DFT results

Compound, System, Functional, Remark, "Harmonic vibrational frequency (78-site supercell, single k-point) [cm⁻¹]"
MgO, "(Al_Mg–B_Mg) defect complex, charge +2, Cs symmetry, local vibrational mode: the 3rd highest of 4, mostly of atoms other than the defect's B and Al", HSE06 at r2SCAN's lattice, "its lab check passed, but had no case like this", 879